Task: estimate the r²SCAN result for an O atom (bonded to 1 In and 2 Ga; 2.56 Å from the defect) at interstitial H (charge +1; as a hydroxyl; nearest metals Ga at 2.4 Å, In at 2.6 Å, In at 2.9 Å, Zn at 3.0 Å and Ga at 3.1 Å) in amorphous In-Ga-Zn-O (In:Ga:Zn = 2:3:1) (remark: such values missed their lab check; a learned potential made the glass; includes a lasting rearrangement of the glass).
Answer: ¹⁷O QCC (C_Q) 5.23 MHz and asymmetry η<sub>Q</sub> of the quadrupole coupling tensor 0.23

Task: estimate the LAK on r2SCAN geometries result for an O atom (bonded to 1 In and 3 Zn; 4.00 Å from the defect) at an O vacancy (charge +2; the missing O was bonded to 2 In and 2 Zn; nearest metals In at 1.8 Å, Zn at 2.2 Å, Zn at 2.5 Å, In at 2.9 Å and Zn at 3.2 Å) in amorphous In-Zn oxide (In:Zn = 1:5) (remark: such values missed their lab check; a learned potential made the glass).
Answer: ¹⁷O QCC (C_Q) 1.24 MHz

Q: What does HSE06 on r2SCAN geometries give for an O atom (bonded to 1 Ga and 2 Zn; 3.43 Å from the defect) at an O vacancy (charge 0; the missing O was bonded to 1 Ga and 3 Zn; nearest metals Zn at 1.5 Å, Zn at 1.6 Å, Zn at 1.6 Å, Ga at 2.7 Å and In at 3.5 Å) in amorphous In-Ga-Zn-O (In:Ga:Zn = 1:2:1) (remark: such values missed their lab check; a learned potential made the glass)?
A: The ¹⁷O QCC (C_Q) is 3.56 MHz.

Task: estimate the r²SCAN result for an O atom (bonded to 4 In; to 3 In without the defect; 2.73 Å from the defect) at an O vacancy holding two H (charge 0; as two H on metals; the missing O was bonded to 3 In; nearest metals In at 1.7 Å, In at 2.3 Å, In at 2.3 Å, In at 3.1 Å and In at 3.6 Å) in amorphous In-Ga-Zn-O (In:Ga:Zn = 10:1:1) (remark: such values missed their lab check; a learned potential made the glass).
Answer: ¹⁷O QCC (C_Q) 1.82 MHz and asymmetry η<sub>Q</sub> of the quadrupole coupling tensor 0.54

Task: estimate the LAK on r2SCAN geometries result for an O atom (bonded to 1 In, 1 Ga and 1 Zn; 1.62 Å from the defect) at interstitial H (charge -1; as a hydroxyl; nearest metals Ga at 2.3 Å, Zn at 2.4 Å, Zn at 2.7 Å, Ga at 2.8 Å and In at 2.9 Å) in InGaZnO<sub>4</sub> in a low-density amorphous state at 5.53 g/cm³ (remark: such values missed their lab check; a learned potential made the glass; metals trap two of the electrons, and in HSE06 such forms are almost never as stable as charge +1).
Answer: ¹⁷O QCC (C_Q) 3.68 MHz

Q: What does r²SCAN give for an O atom (of a hydroxyl; neighbours Zn at 2.03 Å (which has 4 O), Zn at 2.05 Å (4 O), Zn at 2.10 Å (4 O); H at 1.003 Å; 1.0 Å from the defect) at interstitial H (charge -1; as a hydroxyl; nearest metals Zn at 2.5 Å, Zn at 2.5 Å, Zn at 2.5 Å, Zn at 2.6 Å and Zn at 3.1 Å) in amorphous In-Ga-Zn oxide (In:Ga:Zn = 1:1:4) (remark: such values missed their lab check; a learned potential made the glass; metals trap two of the electrons, and in HSE06 such forms are almost never as stable as charge +1)?
A: The ¹⁷O QCC (C_Q) is -3.96 MHz and the asymmetry η<sub>Q</sub> of the quadrupole coupling tensor is 0.48.

Task: estimate the LAK on r2SCAN geometries result for an O atom (bonded to 1 In, 1 Ga and 1 Zn at 1.85 to 2.11 Å) in amorphous In-Ga-Zn-O (In:Ga:Zn = 1:3:2) (defect-free, quenched sample 2) (remark: such values missed their lab check; a learned potential made the glass).
Answer: ¹⁷O QCC (C_Q) 4.67 MHz

Q: What does r²SCAN give for an O atom (bonded to 3 Ga; 2.66 Å from the defect) at an O vacancy holding one H (charge +1; as H on metal; the missing O was bonded to 3 Ga; nearest metals Ga at 1.8 Å, Ga at 2.0 Å, Ga at 2.9 Å, Ga at 3.0 Å and Ga at 3.4 Å) in amorphous Ga2O3 (remark: such values missed their lab check; a learned potential made the glass)?
A: The ¹⁷O QCC (C_Q) is 6.75 MHz and the asymmetry η<sub>Q</sub> of the quadrupole coupling tensor is 0.43.

Task: estimate the HSE06 on r2SCAN geometries result for an O atom (bonded to 4 Zn; 3.63 Å from the defect) at an O vacancy (charge +2; the missing O was bonded to 1 In and 3 Zn; nearest metals Zn at 1.9 Å, In at 2.6 Å, Zn at 2.7 Å, Zn at 2.7 Å and Zn at 3.1 Å) in amorphous InZnO_x (In/Zn = 1/3) (remark: such values missed their lab check; a learned potential made the glass).
Answer: ¹⁷O QCC (C_Q) -2.38 MHz

Q: What does HSE06 on r2SCAN geometries give for an O atom (bonded to 2 In and 1 Ga; 2.76 Å from the defect) at an O vacancy (charge 0; the missing O was bonded to 3 In and 1 Zn; nearest metals Zn at 1.8 Å, In at 1.9 Å, In at 2.1 Å, In at 2.2 Å and In at 3.6 Å) in amorphous In-Ga-Zn oxide (In:Ga:Zn = 2:1:1) (remark: such values missed their lab check; a learned potential made the glass; includes a lasting rearrangement of the glass)?
A: The ¹⁷O QCC (C_Q) is 4.63 MHz.

Q: What does r²SCAN give for an O atom (bonded to 3 In and 1 Zn; 2.89 Å from the defect) at an O vacancy (charge 0; the missing O was bonded to 4 In; nearest metals In at 1.6 Å, In at 2.0 Å, In at 2.2 Å, In at 2.6 Å and Ga at 3.7 Å) in amorphous In-Ga-Zn-O (In:Ga:Zn = 4:1:1) (remark: such values missed their lab check; a learned potential made the glass; it may ionize in a larger cell)?
A: The ¹⁷O QCC (C_Q) is 1.39 MHz and the asymmetry η<sub>Q</sub> of the quadrupole coupling tensor is 0.81.

Q: What does r²SCAN give for an O atom (bonded to 1 In, 1 Ga and 1 Zn; 2.73 Å from the defect) at an O vacancy holding two H (charge 0; as two H on metals; the missing O was bonded to 2 In and 1 Zn; nearest metals In at 2.0 Å, Zn at 2.3 Å, In at 2.4 Å, Ga at 2.8 Å and Ga at 3.4 Å) in amorphous In-Ga-Zn-O (In:Ga:Zn = 3:2:1) (remark: such values missed their lab check; a learned potential made the glass)?
A: The ¹⁷O QCC (C_Q) is -3.72 MHz and the asymmetry η<sub>Q</sub> of the quadrupole coupling tensor is 0.70.